First-principles data

According to r²SCAN, HZO (space group P-4m2) (+1% [001] uniaxial strain) has a calculated smallest direct gap of 4.903 eV.

At the PBEsol level, an ultrathin sheet of MoCrO6 (in-plane εxx = εyy = -1%) shows a calculated smallest direct gap of 1.494 eV.

According to HSEsol, an ultrathin sheet of ScTeCl has a calculated smallest direct gap of 3.022 eV.

At the PBEsol level, GeSi5N8 (space group Pm) (-1.2% biaxial strain parallel to (010)) shows a calculated smallest direct gap of 4.082 eV.